DFT (PBEsol) gives Au5Ga (space group #155) a formation energy of -0.07 eV atom⁻¹.

DFT (PBEsol) predicts that ScGaAl2Sb4 (space group P4/mmm) has a density of states within about 0.2 eV of the Fermi energy of 0.507 states/eV per atom.

DFT (PBE) gives RbFeTe2 (space group #15) ((100) in-plane biaxial strain of +0.75%) an a-axis lattice constant of 7.987 angstrom, a b-axis lattice constant of 13.11 angstrom, a length of lattice vector c of 6.026 angstrom, a crystal density of 4.512 g/cm^3, a mean nearest-neighbor separation of 2.851 angstrom and a min. Rb–1NN distance of 3.762 angstrom.

DFT (PBEsol) predicts that ordered GeS0.5Te0.5 (space group #6) has a theoretical band gap of 0.00 eV.